Simulation summary

According to r2SCAN, KTlO (C2/m, no. 12) has a n(O 2p) per atom summed over filled states of 5.0 and an occupied O 2p band center relative to the valence band maximum of -1.89 eV. According to r²SCAN+rVV10, ordered K1.5Li0.5NpS3 (C2/m, no. 12) has a n(K 3p) per atom summed over filled states of 6.0, an occupied K 3p band center relative to the valence band maximum of -13.21 eV, a n(Np 6d) per atom summed over filled states of 2.3, a n(Np 5f) per atom summed over filled states of 3.9, an occupied Np 5f band center relative to the valence band maximum of -0.69 eV and a n(S 3p) per atom summed over filled states of 4.8. According to r2SCAN, ordered Sr0.25Ca0.75Ag (Pmm2, no. 25) has a n(Ag 4d) per atom summed over filled states of 9.9 and an E_F-referenced center of mass of the occupied Ag 4d partial DOS of -5.11 eV. According to r²SCAN+U, TlFe(PO4)2 (C2/m, no. 12) has a n(Tl 6s) per atom summed over filled states of 0.8, an occupied Tl 6s band center relative to the valence band maximum of -6.23 eV, a n(Tl 6p) per atom summed over filled states of 0.7, an occupied Tl 6p band center relative to the valence band maximum of -4.56 eV, a n(Fe 3d) per atom summed over filled states of 5.6 and an occupied Fe 3d band center relative to the valence band maximum of -5.92 eV. According to r²SCAN+U, Sr3CoO5 (I4/mcm, no. 140) has a n(Co 3d) per atom summed over filled states of 6.7, an occupied Co 3d band center relative to the valence band maximum of -5.81 eV, a n(O 2p) per atom summed over filled states of 5.2 and an occupied O 2p band center relative to the valence band maximum of -2.40 eV. At the r2SCAN level, EuAg3P2S8 (C2/c) shows a n(Ag 4d) per atom summed over filled states of 9.8, an E_F-referenced center of mass of the occupied Ag 4d partial DOS of -3.19 eV, a n(Eu 5d) per atom summed over filled states of 1.6, a n(Eu 4f) per atom summed over filled states of 6.6, an E_F-referenced center of mass of the occupied Eu 4f partial DOS of -0.71 eV and a n(P 3p) per atom summed over filled states of 2.8. At the r²SCAN+rVV10 level, Bi4SnS7 (P21/m, no. 11) shows a n(Bi 6s) per atom summed over filled states of 1.9, an occupied Bi 6s band center relative to the valence band maximum of -10.47 eV, a n(Bi 6p) per atom summed over filled states of 2.2, a n(Sn 5s) per atom summed over filled states of 1.9, an occupied Sn 5s band center relative to the valence band maximum of -5.11 eV and a n(Sn 5p) per atom summed over filled states of 1.6. According to r2SCAN, Ca4Ag2ZnGa (R-3m, no. 166) has a n(Ag 4d) per atom summed over filled states of 9.9, an E_F-referenced center of mass of the occupied Ag 4d partial DOS of -4.88 eV, a n(Zn 3d) per atom summed over filled states of 10, an E_F-referenced center of mass of the occupied Zn 3d partial DOS of -7.36 eV, a n(Ga 4s) per atom summed over filled states of 1.7 and an E_F-referenced center of mass of the occupied Ga 4s partial DOS of -5.70 eV. According to r²SCAN+rVV10, Ca3TeSe2 (P-3m1, no. 164) has a n(Te 5s) per atom summed over filled states of 1.8, an occupied Te 5s band center relative to the valence band maximum of -10.05 eV, a n(Te 5p) per atom summed over filled states of 5.4, an occupied Te 5p band center relative to the valence band maximum of -1.58 eV, a n(Se 4p) per atom summed over filled states of 5.4 and an occupied Se 4p band center relative to the valence band maximum of -2.19 eV. According to r²SCAN+U, Mn3W(PO4)6 (R3, no. 146) has a n(O 2p) per atom summed over filled states of 5.0 and an occupied O 2p band center relative to the valence band maximum of -3.00 eV. At the r2SCAN level, CoRuAlGe (F-43m, no. 216) shows a n(Co 3d) per atom summed over filled states of 8.0, an E_F-referenced center of mass of the occupied Co 3d partial DOS of -2.16 eV, a n(Ru 4d) per atom summed over filled states of 7.7, an E_F-referenced center of mass of the occupied Ru 4d partial DOS of -3.10 eV, a n(Al 3p) per atom summed over filled states of 2.1 and an E_F-referenced center of mass of the occupied Al 3p partial DOS of -5.05 eV. According to r2SCAN, YMg3Zn4 (P4/mmm, no. 123) has a n(Y 4d) per atom summed over filled states of 3.3, an E_F-referenced center of mass of the occupied Y 4d partial DOS of -1.79 eV, a n(Zn 3d) per atom summed over filled states of 10 and an E_F-referenced center of mass of the occupied Zn 3d partial DOS of -7.44 eV.